[HSE06 on r2SCAN geometries] a-GaZnO (Ga:Zn = 5:1), Ga atom (bonded to 4 O at 1.80 to 1.89 Å) (the higher in coupling of 2 such), non-defective cell, melt-quench realization 4 (remark: such values missed their lab check; a learned potential made the glass): C_Q(⁷¹Ga) = 17.6 MHz
[HSE06 on r2SCAN geometries] a-InGaZnO (In:Ga:Zn = 1:4:1), Ga atom (bonded to 4 O; 3.48 Å from the defect) (the lower in coupling of 2 such) at an O vacancy (charge +2; the missing O was bonded to 3 Ga; nearest metals Ga at 2.4 Å, Ga at 2.7 Å, Ga at 2.9 Å, Ga at 3.3 Å and Ga at 3.5 Å) (remark: such values missed their lab check; a learned potential made the glass): C_Q(⁷¹Ga) = 20.1 MHz
[HSE06 on r2SCAN geometries] a-InGaO (In:Ga = 1:5), Ga atom (bonded to 5 O at 1.89 to 2.29 Å), non-defective cell, melt-quench realization 8 (remark: such values missed their lab check; a learned potential made the glass): C_Q(⁷¹Ga) = -15.1 MHz
[HSE06 on r2SCAN geometries] a-GaZnO (Ga:Zn = 1:1), Ga atom (with a share of the trapped electrons; neighbours O at 1.83, 1.87 and 1.92 Å; nearest metal Zn at 2.48 Å; 1.68 Å from the defect) at an O vacancy (charge 0; the missing O was bonded to 1 Ga and 2 Zn; nearest metals Zn at 1.4 Å, Ga at 1.7 Å, Zn at 1.9 Å, Ga at 3.1 Å and Ga at 3.4 Å) (remark: such values missed their lab check; a learned potential made the glass): C_Q(⁷¹Ga) = -14.3 MHz, quadrupolar asymmetry parameter ηQ = 0.81
[r²SCAN] a-GaZnO (Ga:Zn = 2:1), Ga atom (bonded to 4 O; 3.57 Å from the defect) at interstitial H (charge +1; as a hydroxyl; nearest metals Ga at 2.4 Å, Ga at 2.6 Å, Zn at 2.6 Å, Ga at 2.6 Å and Zn at 3.2 Å) (remark: such values missed their lab check; a learned potential made the glass): C_Q(⁷¹Ga) = -14.3 MHz, quadrupolar asymmetry parameter ηQ = 0.16
[r²SCAN] amorphous In-Ga oxide (In:Ga = 1:2), Ga atom (bonded to 5 O at 1.86 to 2.00 Å), defect-free, quenched sample 3 (remark: such values missed their lab check; a learned potential made the glass): C_Q(⁷¹Ga) = 10.6 MHz, quadrupolar asymmetry parameter ηQ = 0.86
[HSE06 on r2SCAN geometries] a-InGaZnO (In:Ga:Zn = 2:3:1), Ga atom (bonded to 4 O at 1.79 to 1.88 Å), non-defective cell, melt-quench realization 7 (remark: such values missed their lab check; a learned potential made the glass): C_Q(⁷¹Ga) = -18.2 MHz